DFT results

With r2SCAN+rVV10, we obtain for GaAlGeSiAs2 (P63mc) a hole mass in the heaviest direction of 0.88 mₑ, a holes' distance to the next band at their edge of 0.00 eV, a holes' least distance to the next band, among the states near their edge of 0.00 eV and a distance from the holes' edge to the other spin's of 0.00 eV.
With Boltzmann equation in PET-OMat, on a structure that the potential relaxed and DFT didn't, we obtain for Ni2PO4F (P21/c) (temperature: 300) a mean lattice thermal conductivity at 300 K by the Boltzmann equation in a learned potential of 1.22 W/(m K), a lattice thermal conductivity in its best direction at 300 K by the Boltzmann equation in a learned potential of 1.31 W/(m K), a lattice thermal conductivity in its worst direction at 300 K by the Boltzmann equation in a learned potential of 1.10 W/(m K), a ratio of the best direction's lattice thermal conductivity to the worst's at 300 K by the Boltzmann equation in a learned potential of 1.20, a mean lattice thermal conductivity with one isotope of each element at 300 K by the Boltzmann equation in a learned potential of 1.22 W/(m K) and a mean width of the phonons, as a share of their frequency, at 300 K by the Boltzmann equation in a learned potential of 5.86 %.
With DFT-r2SCAN, we obtain for Al3 Ge1 Mg1 N5 (No. 31) a shear modulus of 115 GPa and a Young's modulus of 287 GPa.
With DFT-HSE06, we obtain for Nb1 O5 Sb1 (No. 63) a lattice thermal conductivity along a at 300 K by the Boltzmann equation in HSE06 of 17.51 W/(m K), a lattice thermal conductivity along b at 300 K by the Boltzmann equation in HSE06 of 10.72 W/(m K), a lattice thermal conductivity along c at 300 K by the Boltzmann equation in HSE06 of 33.05 W/(m K), a free path beyond which half of the heat is carried at 300 K by the Boltzmann equation in HSE06 of 41.9 nm, a mean lattice thermal conductivity with one isotope of each element at 300 K by the Boltzmann equation in HSE06 of 20.48 W/(m K) and a share of the heat-carrying phonons' scattering that is by four-phonon collisions at 300 K by the Boltzmann equation in HSE06 of 8.0 %.
Calculations on Mg2 N1 Sb1 (No. 194) with DFT-r2SCAN yield an energy of formation of -0.67 eV per atom.
Calculations on YCu3Ga2 (P6/mmm) with DFT-r2SCAN yield a ratio of the second-greatest to the greatest of the three principal plasma energies of 0.86, a share of sunlight that a flat surface absorbs of 39 %, a transmittance of daylight through a film 10 nm thick of 34 %, a plasmonic quality −ε1/ε2 at 633 nm of 0.27, a reflectance at 633 nm of 56 % and a contrast of the reflectance between polarisations at 633 nm of 10 points.
With Meep, on r2SCAN, we obtain for B2 La5 N5 Ni2 (No. 139) a wire-grid extinction ratio at 248 nm of 24.9 dB and a wire-grid transmittance at 248 nm of 49 %.
Calculations on Al1 B8 Mg2 Zr1 (No. 6) with DFT-r2SCAN yield an energy of formation of -0.36 eV per atom.
Calculations on Al1 Ge3 Mo2 (No. 99) with DFT-r2SCAN yield a shear modulus of 130 GPa and a Young's modulus of 313 GPa.
With HSE06, with r2SCAN's spin-orbit correction, we obtain for As2 O8 Te1 (No. 76) a calculated band gap in the photodiode of 3.48 eV.
Calculations on Re1 V1 (No. 221) with DFT-r2SCAN yield a mean ε2 of the transitions between bands from 800 to 2500 nm of 58.5, a mean absorption of a small sphere in water from 700 to 1350 nm of 4.6 μm² per μm³ and a mean absorption of a small sphere in water from 400 to 700 nm of 9.1 μm² per μm³.
With DFT-r2SCAN, we obtain for the (100) surface of GaAl2As3 (Imm2) a surface energy of 0.81 J/m².
Calculations on Li1 Mo4 N16 Ta8 (No. 123) with r2SCAN+rVV10 yield a width of the hyperbolic range of photon energy of 1.59 eV, a chroma C* of 16, a lightness L* of 79, a redness a* of 11, a yellowness b* of 11 and a least plasma energy over polarisations of 1.73 eV.
With DFT-r2SCAN, we obtain for the Ca3 P2 Pt1 (101) surface (No. 62) a surface energy of 0.68 J/m².
Calculations on the H1 Nb1 (0001) surface (No. 166) with r2SCAN+D4 yield a surface energy of 1.81 J/m².
With Meep, on r2SCAN+U with the gap of HSE06, we obtain for Ge1 O6 Ti1 V1 (No. 102) a wire-grid extinction ratio at 193 nm of 48.5 dB and a wire-grid transmittance at 193 nm of 28 %.